DFT results

monoclinic FeAl(BO₃)₂ (space group C2) by r²SCAN+U → heat of formation -2.55 eV atom⁻¹
monoclinic Sn₃WO₆ (space group P2₁/m) by r2SCAN meta-GGA → heat of formation -1.71 eV atom⁻¹
orthorhombic Pd₄CdSi₃ (space group Pmn2₁) by r2SCAN meta-GGA → heat of formation -0.43 eV atom⁻¹
cubic VIrGe (space group F4̄3m) by r2SCAN meta-GGA → heat of formation -0.56 eV atom⁻¹